ordered VS<sub>1.5</sub>Se<sub>0.5</sub>, sheet, lattice parameters set to Mo<sub>2</sub>S<sub>3</sub>Se values | PBEsol | density of states within about 0.2 eV of the Fermi level: 0.525 states/eV per atom | spin polarisation near the Fermi level: -12.35 % | largest spin moment on one atom: 0.720 μB
ZrAgZnC2 [I-4m2], -0.8% biaxial strain in the (001) plane | r2SCAN | density of states within about 0.2 eV of the Fermi level: 0.407 states/eV per atom | energy relative to the unstrained cell: 1.522 meV/atom | mean in-plane stress, positive in tension: -1.641 GPa
orthorhombic RuAuAg<sub>2</sub> intermetallic [Pmm2] | PBEsol | density of states within about 0.2 eV of the Fermi level: 0.723 states/eV per atom | mean Fermi velocity: 3.540 10⁵ m/s
cubic LiMgAuSn intermetallic [F-43m], lattice parameters set to LiMgPdSn values | PBE | density of states within about 0.2 eV of the Fermi level: 0.160 states/eV per atom | mean Fermi velocity: 8.232 10⁵ m/s | shear modulus (Hill average): 26.33 GPa | Young's modulus (Hill average): 72.20 GPa | elastic constant C11: 102.2 GPa | elastic constant C12: 88.71 GPa
NiCuAl2 [P4/mmm] | PBE | density of states within about 0.2 eV of the Fermi level: 0.226 states/eV per atom | mean Fermi velocity: 9.390 10⁵ m/s
rhombohedral CoBi<sub>2</sub>GeO<sub>6</sub> [R3], (0001) in-plane biaxial strain of -0.75% | LDA+U | density of states within about 0.2 eV of the Fermi level: 0.482 states/eV per atom | spin polarisation near the Fermi level: -100 % | largest spin moment on one atom: 2.588 μB
orthorhombic In<sub>2</sub>GaPAs<sub>2</sub> [Immm], 1 GPa | PBEsol | density of states within about 0.2 eV of the Fermi level: 0.524 states/eV per atom
MoMnO4 [Cmmm] | PBEsol | density of states within about 0.2 eV of the Fermi level: 0.531 states/eV per atom | spin polarisation near the Fermi level: -38.51 % | largest spin moment on one atom: 2.369 μB
cubic LaBe intermetallic [Pm-3m] | PBE | density of states within about 0.2 eV of the Fermi level: 0.854 states/eV per atom | mean Fermi velocity: 4.818 10⁵ m/s
trigonal In<sub>2</sub>Al<sub>2</sub>N<sub>3</sub>Sb [P3m1], 0.5 GPa | r2SCAN+D3(BJ) | density of states within about 0.2 eV of the Fermi level: 0.123 states/eV per atom
cubic ordered GaSb<sub>0.75</sub>As<sub>0.25</sub> [P-43m], -2% axial strain in the [001] direction | LDA | density of states within about 0.2 eV of the Fermi level: 0.022 states/eV per atom | energy relative to the unstrained cell: 2.116 meV/atom | uniaxial stress, positive in tension: -1.282 GPa
trigonal InBNSb [P3m1] | rev-vdW-DF2 | density of states within about 0.2 eV of the Fermi level: 0.293 states/eV per atom